Computed values

With r2SCAN+rVV10, we obtain for Ta<sub>9</sub>C<sub>8</sub>S<sub>2</sub> [R-3m] a mass density of 12.76 g/cm3, a decomposition energy ΔE<sub>d</sub> (compound minus competing phases) of 13 meV atom⁻¹, an atomisation energy per atom of 8.32 eV atom⁻¹ and a total density of states (TDOS) at E<sub>F</sub> of 0.27 per eV per atom.
Calculations on YMgAg [P-62m] with DFT-r2SCAN yield a mass density of 5.21 g/cm3, a decomposition energy ΔE<sub>d</sub> (compound minus competing phases) of -39 meV atom⁻¹, an atomisation energy per atom of 3.19 eV atom⁻¹ and a total density of states (TDOS) at E<sub>F</sub> of 0.79 per eV per atom.
With DFT-PBE, we obtain for monoclinic Cr<sub>3</sub>Te<sub>4</sub> a mass density of 6.39 g/cm3, a decomposition energy ΔE<sub>d</sub> (compound minus competing phases) of 18 meV atom⁻¹, an atomisation energy per atom of 3.32 eV atom⁻¹ and a total density of states (TDOS) at E<sub>F</sub> of 0.35 per eV per atom.
With DFT-r2SCAN, we obtain for NaPt2Se3 [R-3m] a mass density of 7.78 g/cm3, a decomposition energy ΔE<sub>d</sub> (compound minus competing phases) of 10 meV atom⁻¹ and an atomisation energy per atom of 4.01 eV atom⁻¹.